DFT results

compound  system  theory  remark  Zr 3d5/2 binding energy (referenced to the vacuum level of the adsorbate-free surface, calibrated to one measured line) [eV]
bare monoclinic ZrO2(001)  surface Zr atom (bonded to 5 O, and to S of the adsorbate; 0.8 Å below the adsorbate-free surface's top heavy atom) beside reacted EtSH (split into C2H5S (on Zr) and H (on O)), coverage 0.93 per nm²  HSE06 ΔSCF on r2SCAN+rVV10 geometries  its lab check passed, but had no case like this; the surface is metastable, as it has a lower form; its calibration, in a metal, may not carry over; other products may be lower; less sure for a transition metal in a compound  187.06